Calculated properties

compound; symmetry; system; functional; calculated band gap [eV]
ordered Zr0.25Ti0.75O2; C222, #21; biaxially strained by +1.6% in the (010) plane; HSE03; 3.34
cubic perovskite silver tantalate; -; -; GGA-PBE; 1.71
Li6MgCl8; Fm-3m, #225; biaxially strained by -2.25% in the (110) plane; PBE+D3; 6.34
TaNbO5; Pm, #6; -; HSE06+D3(BJ); 3.15